r2SCAN meta-GGA run on GdCoSi (P4/nmm) finished: bulk modulus K = 93 GPa